DFT results

Crystal & Symmetry & Case & Theory & Mean nearest-neighbour Nb–Te distance [angstrom] & Mean nearest-neighbour Nb–Sn distance [angstrom] \\
\hline
Nb$_{3}$Te$_{0.75}$Sn$_{0.25}$ & Pm$\bar{3}$n, No. 223 & random solid solution & r2SCAN & 2.95 & 2.95 \\